DFT results

## BeSb2Si [I-42d], Al_Si defect, site fraction 1/8
WC results
theoretical max. energy gap near E_F: 0.350 eV
theoretical energy separation between the highest filled and lowest empty states: 0.000 eV

## Ca2In8Pd [P4/mmm], Ti_Ca defect, Ti doping level: 25%
OFR2 results
average DOS within approximately ±0.4 eV of the Fermi level: 0.418 states/eV per atom

## Br3Ca3Sb [Pm-3m]
SCAN results
strong optical absorption onset E_onset at 10 μm⁻¹: 2.490 eV
R at 589 nm: 20.27 %
index of refraction n for 589 nm light: 2.620
extinction coefficient at 589 nm: 0.201
index of refraction n for 193 nm light: 2.051
extinction coefficient at 193 nm: 0.832

## NiBi2O6 [Pnnm], neutral Bi interstitial, 36-atom cell
r²SCAN results
maximum host-atom displacement: 0.963 angstrom

## GaB2As2Sb [Imm2], (100) surface, 5.3 Å film
HSE results
remark: doubtful
theoretical energy gap: 0.25 eV

## (010) AgBaBiTe3 surface [P21/m], thickness t = 4.5 Å
GGA-PBEsol results
E_vac − E_VBM: 4.80 eV

## Rb4GaI5 [I4], (100) surface, 22.5 Å film
GGA-PBEsol results
electron affinity χ: 1.92 eV

## Ge (germanium) [P-3m1], Cr_Ge defect, site fraction 1/36
GGA-PBEsol results
remark: doubtful: the moment doesn't fit the electron count, so bands are partly filled on this k-mesh
net magnetic moment of the simulation cell (spin only): 2.507 Bohr magnetons
maximum atom-resolved spin moment: 2.574 Bohr magnetons

## (100) Cu2FePt surface [I-4m2], thickness t = 7.4 Å
r²SCAN results
average DOS within approximately ±0.2 eV of the Fermi level: 0.628 states/eV per atom
spin polarisation in the vicinity of the Fermi level: -54.68 %
maximum atom-resolved spin moment: 3.437 Bohr magnetons

## GaPt2Sc2, (100) thin film, approximately 8 Å thick, indexed in the unit cell of the ordered structure
optPBE-vdW results
E_vac − E_F: 4.35 eV

## Al2BiPd9 [P4/mmm]
MS-PBEl results
average DOS within approximately ±0.4 eV of the Fermi level: 0.560 states/eV per atom

## Ba2O3Zn [C2/c]
r²SCAN results
formation energy from the elements: -2.46 eV/atom